cubic diamond (carbon), iron at a substitutional site (Fe_C), charge -1, spin 1/2, about C3v symmetry, nucleus: C with 4 C at 1.52 to 1.55 Å, 3.97 Å from the atom with the most spin, mean of 3 alike by PBEsol on HSE06 geometries => ¹³C Fermi contact term a 15.2 MHz, anisotropic ¹³C HFC A_aniso (A∥ = A_iso + 2A_aniso) 1.10 MHz, local spin population from Voronoi analysis 0.009 electrons